{"compound": "CaCu₅Al₇", "space_group": "No. 44", "method": "r²SCAN", "Im ε_inter at ħω = 3 eV": 19, "Im ε_inter at ħω = 5 eV": 6.1}
{"compound": "C₂₃H₁₄O", "space_group": "No. 2", "method": "r²SCAN with spin–orbit coupling", "magnitude of the valence-band spin splitting [meV]": 0.00, "linear spin-splitting coefficient for holes [eV Å]": 0.00, "spin-splitting energy ΔE (CB) [meV]": 0.00, "k-linear conduction-band spin-splitting coefficient [eV Å]": 0.00}
{"compound": "IrAuSn4", "space_group": "P4/mmm", "method": "r²SCAN", "Ir 5d projected DOS at the Fermi level (states/eV per Ir atom)": 0.41, "Au 5d projected DOS at the Fermi level (states/eV per Au atom)": 0.11, "Sn 5s projected DOS at the Fermi level (states/eV per Sn atom)": 0.11, "Sn 5p projected DOS at the Fermi level (states/eV per Sn atom)": 0.25}
{"compound": "PdAuSn₄", "space_group": "No. 123", "method": "r²SCAN", "Im ε_inter at ħω = 3 eV": 12, "Im ε_inter at ħω = 5 eV": 5.3}